{"formula": "amorphous oxide with a metal composition of In:Ga:Zn = 1:2:1", "case": "O atom (neighbours Ga at 1.89 Å (which has 4 O), Ga at 1.91 Å (5 O), Zn at 2.14 Å (4 O), In at 2.29 Å (6 O)), pristine, quenched model 3, 1 eV broadening, energies calibrated against the measured ZnO peak", "xc": "LAK with a full core hole on r2SCAN geometries", "remark": "not checked against measurements; a learned potential made the glass", "σ_peak (O K-edge absorption, 1st of 4 peaks) [Mb]": 1.36, "O K-edge XAS intensity at the top of peak 2 of 4 (as a cross section) [Mb]": 0.73, "O K-edge absorption cross section at the 3rd of 4 peaks [Mb]": 0.60, "cross section at the 4th of 4 maxima in the O K-edge XANES [Mb]": 0.38}
{"formula": "amorphous oxide with a metal composition of In:Ga:Zn = 5:1:3", "case": "O atom (of a hydroxyl; neighbours In at 2.19 Å (which has 6 O), In at 2.21 Å (6 O), In at 2.44 Å (6 O); H at 0.966 Å; 0.97 Å from the defect) at interstitial H (charge +1; as a hydroxyl; nearest metals Zn at 2.3 Å, In at 2.6 Å, In at 2.7 Å, In at 2.7 Å and Zn at 3.0 Å), spectral broadening 1 eV, measured ZnO peak used as the energy calibration standard", "xc": "r2SCAN with a full core hole", "remark": "not checked against measurements; a learned potential made the glass", "σ_peak (O K-edge absorption, 1st of 3 peaks) [Mb]": 1.45, "O K-edge XAS intensity at the top of peak 2 of 3 (as a cross section) [Mb]": 0.75, "O K-edge absorption cross section at the 3rd of 3 peaks [Mb]": 0.64}
{"formula": "amorphous In-Ga-Zn oxide (In:Ga:Zn = 4:1:1)", "case": "O atom (neighbours In at 2.06 Å (which has 5 O), In at 2.13 Å (5 O), In at 2.21 Å (5 O), In at 2.45 Å (5 O); 2.4 Å from the defect) at an O vacancy (charge +2; the missing O was bonded to 2 In and 2 Ga; nearest metals Ga at 2.2 Å, In at 2.3 Å, In at 2.5 Å, Ga at 2.8 Å and Zn at 3.3 Å), 1 eV broadening, energy scale calibrated to ZnO's measured peak", "xc": "r2SCAN with half a core hole", "remark": "not checked against measurements; a learned potential made the glass; includes a lasting rearrangement of the glass", "σ_peak (O K-edge absorption, 1st of 5 peaks) [Mb]": 1.20, "O K-edge XAS intensity at the top of peak 2 of 5 (as a cross section) [Mb]": 0.80, "O K-edge absorption cross section at the 3rd of 5 peaks [Mb]": 0.73, "cross section at the 4th of 5 maxima in the O K-edge XANES [Mb]": 0.59, "cross section at the 5th of 5 maxima in the O K-edge XANES [Mb]": 0.55}
{"formula": "amorphous-phase In₂O₃", "case": "O atom (neighbours In at 2.12 Å (which has 6 O), In at 2.12 Å (6 O), In at 2.13 Å (6 O)), pristine, quenched model 4, 1 eV broadening, energies calibrated against the measured ZnO peak", "xc": "LAK with a full core hole on r2SCAN geometries", "remark": "not checked against measurements; a learned potential made the glass", "σ_peak (O K-edge absorption, 1st of 3 peaks) [Mb]": 1.08, "O K-edge XAS intensity at the top of peak 2 of 3 (as a cross section) [Mb]": 0.67, "O K-edge absorption cross section at the 3rd of 3 peaks [Mb]": 0.65}
{"formula": "amorphous In-Ga-Zn oxide (In:Ga:Zn = 5:1:6)", "case": "O atom (neighbours Zn at 1.95 Å (which has 4 O), Zn at 1.96 Å (4 O), Zn at 1.98 Å (4 O), In at 2.30 Å (5 O)), defect-free, quenched sample 4, 1 eV broadening, energy scale calibrated to ZnO's measured peak", "xc": "LAK with a full core hole on r2SCAN geometries", "remark": "not checked against measurements; a learned potential made the glass", "σ_peak (O K-edge absorption, 1st of 2 peaks) [Mb]": 1.14, "O K-edge XAS intensity at the top of peak 2 of 2 (as a cross section) [Mb]": 0.36}
{"formula": "low-density non-crystalline InGaZnO₄ (mass density 5.53 g/cm³)", "case": "O atom (neighbours In at 2.06 Å (which has 6 O), In at 2.14 Å (5 O), In at 2.16 Å (6 O), In at 2.42 Å (6 O)), pristine, quenched model 4, 1 eV broadening, energies calibrated against the measured ZnO peak", "xc": "LAK with a full core hole on r2SCAN geometries", "remark": "not checked against measurements; a learned potential made the glass", "σ_peak (O K-edge absorption, 1st of 4 peaks) [Mb]": 1.05, "O K-edge XAS intensity at the top of peak 2 of 4 (as a cross section) [Mb]": 0.59, "O K-edge absorption cross section at the 3rd of 4 peaks [Mb]": 0.63, "cross section at the 4th of 4 maxima in the O K-edge XANES [Mb]": 0.56}
{"formula": "amorphous oxide with a metal composition of In:Ga:Zn = 3:1:1", "case": "O atom (neighbours Ga at 1.86 Å (which has 4 O), Ga at 2.06 Å (4 O), In at 2.18 Å (6 O), In at 2.33 Å (6 O); 2.35 Å from the defect) at an O vacancy (charge 0; the missing O was bonded to 1 In and 2 Ga; nearest metals Ga at 1.6 Å, In at 1.7 Å, Ga at 2.4 Å, Zn at 2.6 Å and In at 3.4 Å), spectral broadening 1 eV, measured ZnO peak used as the energy calibration standard", "xc": "r2SCAN with a full core hole", "remark": "not checked against measurements; a learned potential made the glass", "σ_peak (O K-edge absorption, 1st of 2 peaks) [Mb]": 1.21, "O K-edge XAS intensity at the top of peak 2 of 2 (as a cross section) [Mb]": 1.03}
{"formula": "amorphous-phase Ga₂O₃", "case": "O atom (neighbours Ga at 1.82 Å (which has 4 O), Ga at 1.87 Å (5 O), Ga at 1.94 Å (5 O); 3.14 Å from the defect) at an O vacancy (charge +2; the missing O was bonded to 3 Ga; nearest metals Ga at 1.8 Å, Ga at 2.2 Å, Ga at 2.4 Å, Ga at 2.4 Å and Ga at 3.2 Å), spectral broadening 1 eV, measured ZnO peak used as the energy calibration standard", "xc": "r2SCAN with a full core hole", "remark": "not checked against measurements; a learned potential made the glass; includes a lasting rearrangement of the glass", "σ_peak (O K-edge absorption, 1st of 2 peaks) [Mb]": 1.08, "O K-edge XAS intensity at the top of peak 2 of 2 (as a cross section) [Mb]": 0.56}
{"formula": "amorphous ternary oxide containing indium and zinc in a mole ratio of 1 to 1", "case": "O atom (of a hydroxyl; neighbours Zn at 2.08 Å (which has 4 O), Zn at 2.08 Å (4 O), Zn at 2.23 Å (4 O); H at 0.971 Å; 0.97 Å from the defect) at interstitial H (charge +1; as a hydroxyl; nearest metals Zn at 2.5 Å, Zn at 2.6 Å, Zn at 2.6 Å, Zn at 2.7 Å and Zn at 2.7 Å), spectral broadening 1 eV, measured ZnO peak used as the energy calibration standard", "xc": "r2SCAN with half a core hole", "remark": "not checked against measurements; a learned potential made the glass; the structure isn't a minimum in HSE06; includes a lasting rearrangement of the glass", "σ_peak (O K-edge absorption, 1st of 3 peaks) [Mb]": 1.21, "O K-edge XAS intensity at the top of peak 2 of 3 (as a cross section) [Mb]": 1.25, "O K-edge absorption cross section at the 3rd of 3 peaks [Mb]": 0.71}
{"formula": "amorphous oxide with a metal composition of In:Ga:Zn = 1:1:2", "case": "O atom (neighbours Ga at 1.80 Å (which has 4 O), Ga at 1.96 Å (6 O), In at 2.09 Å (5 O)), pristine, quenched model 2, 1 eV broadening, energies calibrated against the measured ZnO peak", "xc": "r2SCAN with half a core hole", "remark": "not checked against measurements; a learned potential made the glass", "σ_peak (O K-edge absorption, 1st of 4 peaks) [Mb]": 1.03, "O K-edge XAS intensity at the top of peak 2 of 4 (as a cross section) [Mb]": 0.92, "O K-edge absorption cross section at the 3rd of 4 peaks [Mb]": 0.91, "cross section at the 4th of 4 maxima in the O K-edge XANES [Mb]": 0.57}
{"formula": "amorphous ternary oxide containing indium and zinc in a mole ratio of 1 to 3", "case": "O atom (neighbours Zn at 2.00 Å (which has 4 O), Zn at 2.01 Å (5 O), In at 2.17 Å (5 O), Zn at 2.20 Å (5 O)), pristine, quenched model 2, 1 eV broadening, energies calibrated against the measured ZnO peak", "xc": "r2SCAN with a full core hole", "remark": "not checked against measurements; a learned potential made the glass", "σ_peak (O K-edge absorption, 1st of 3 peaks) [Mb]": 0.91, "O K-edge XAS intensity at the top of peak 2 of 3 (as a cross section) [Mb]": 0.91, "O K-edge absorption cross section at the 3rd of 3 peaks [Mb]": 0.38}
{"formula": "amorphous oxide with a metal composition of In:Ga:Zn = 10:1:1", "case": "O atom (of a hydroxyl; neighbours In at 2.29 Å (which has 6 O), In at 2.34 Å (6 O), In at 2.43 Å (6 O); H at 0.974 Å; 0.97 Å from the defect) at interstitial H (charge +1; as a hydroxyl; nearest metals In at 2.6 Å, In at 2.7 Å, In at 2.7 Å, Ga at 2.9 Å and In at 3.0 Å), spectral broadening 1 eV, measured ZnO peak used as the energy calibration standard", "xc": "LAK with a full core hole on r2SCAN geometries", "remark": "not checked against measurements; a learned potential made the glass", "height of the only peak in the O K-edge absorption cross-section [Mb]": 1.84}
{"formula": "amorphous oxide with a metal composition of In:Ga:Zn = 4:2:3", "case": "O atom (neighbours Ga at 1.79 Å (which has 4 O), Zn at 2.03 Å (4 O), In at 2.06 Å (5 O); 2.32 Å from the defect) at an O vacancy (charge +2; the missing O was bonded to 2 In, 1 Ga and 1 Zn; nearest metals Ga at 2.1 Å, In at 2.4 Å, In at 2.5 Å, Zn at 2.7 Å and In at 3.0 Å), spectral broadening 1 eV, measured ZnO peak used as the energy calibration standard", "xc": "r2SCAN with a full core hole", "remark": "not checked against measurements; a learned potential made the glass", "σ_peak (O K-edge absorption, 1st of 2 peaks) [Mb]": 1.17, "O K-edge XAS intensity at the top of peak 2 of 2 (as a cross section) [Mb]": 0.44}
{"formula": "amorphous ternary oxide containing indium and gallium in a mole ratio of 1 to 1", "case": "O atom (neighbours In at 2.07 Å (which has 5 O), In at 2.07 Å (6 O), In at 2.08 Å (6 O)), pristine, quenched model 2, 1 eV broadening, energies calibrated against the measured ZnO peak", "xc": "r2SCAN with a full core hole", "remark": "not checked against measurements; a learned potential made the glass", "σ_peak (O K-edge absorption, 1st of 3 peaks) [Mb]": 1.06, "O K-edge XAS intensity at the top of peak 2 of 3 (as a cross section) [Mb]": 0.97, "O K-edge absorption cross section at the 3rd of 3 peaks [Mb]": 0.31}
{"formula": "amorphous In-Ga-Zn oxide (In:Ga:Zn = 2:2:1)", "case": "O atom (neighbours Zn at 1.91 Å (which has 4 O), Zn at 1.98 Å (3 O), In at 2.11 Å (6 O)), defect-free, quenched sample 3, 1 eV broadening, energy scale calibrated to ZnO's measured peak", "xc": "r2SCAN with half a core hole", "remark": "not checked against measurements; a learned potential made the glass", "σ_peak (O K-edge absorption, 1st of 3 peaks) [Mb]": 0.92, "O K-edge XAS intensity at the top of peak 2 of 3 (as a cross section) [Mb]": 0.89, "O K-edge absorption cross section at the 3rd of 3 peaks [Mb]": 0.42}
{"formula": "amorphous oxide with a metal composition of In:Ga:Zn = 1:1:4", "case": "O atom (neighbours Zn at 1.95 Å (which has 4 O), In at 2.11 Å (5 O), In at 2.18 Å (5 O), Zn at 2.21 Å (5 O); 2.82 Å from the defect) at an O vacancy (charge +2; the missing O was bonded to 1 In and 3 Zn; nearest metals Zn at 2.4 Å, Zn at 2.4 Å, Zn at 2.4 Å, In at 2.6 Å and Zn at 3.1 Å), spectral broadening 1 eV, measured ZnO peak used as the energy calibration standard", "xc": "LAK with a full core hole on r2SCAN geometries", "remark": "not checked against measurements; a learned potential made the glass; includes a lasting rearrangement of the glass", "σ_peak (O K-edge absorption, 1st of 5 peaks) [Mb]": 0.74, "O K-edge XAS intensity at the top of peak 2 of 5 (as a cross section) [Mb]": 0.84, "O K-edge absorption cross section at the 3rd of 5 peaks [Mb]": 0.85, "cross section at the 4th of 5 maxima in the O K-edge XANES [Mb]": 0.44, "cross section at the 5th of 5 maxima in the O K-edge XANES [Mb]": 0.34}
{"formula": "amorphous oxide with a metal composition of In:Ga:Zn = 1:3:2", "case": "mean spectrum of 8 random O atoms, pristine, quenched model 1, 1 eV broadening, energies calibrated against the measured ZnO peak", "xc": "r2SCAN with a full core hole", "remark": "not checked against measurements; a learned potential made the glass", "σ_peak (O K-edge absorption, 1st of 2 peaks) [Mb]": 1.05, "O K-edge XAS intensity at the top of peak 2 of 2 (as a cross section) [Mb]": 0.62}
{"formula": "amorphous In-Ga oxide (In:Ga = 3:1)", "case": "O atom (neighbours Ga at 1.83 Å (which has 4 O), In at 2.11 Å (5 O), In at 2.19 Å (6 O)), defect-free, quenched sample 1, 1 eV broadening, energy scale calibrated to ZnO's measured peak", "xc": "r2SCAN with a full core hole", "remark": "not checked against measurements; a learned potential made the glass", "σ_peak (O K-edge absorption, 1st of 2 peaks) [Mb]": 1.22, "O K-edge XAS intensity at the top of peak 2 of 2 (as a cross section) [Mb]": 0.72}
{"formula": "amorphous oxide with a metal composition of In:Ga:Zn = 2:1:1", "case": "O atom (neighbours In at 2.17 Å (which has 6 O), In at 2.18 Å (5 O), In at 2.19 Å (5 O), In at 2.24 Å (6 O)), pristine, quenched model 3, 1 eV broadening, energies calibrated against the measured ZnO peak", "xc": "r2SCAN with half a core hole", "remark": "not checked against measurements; a learned potential made the glass", "σ_peak (O K-edge absorption, 1st of 3 peaks) [Mb]": 0.85, "O K-edge XAS intensity at the top of peak 2 of 3 (as a cross section) [Mb]": 0.85, "O K-edge absorption cross section at the 3rd of 3 peaks [Mb]": 1.13}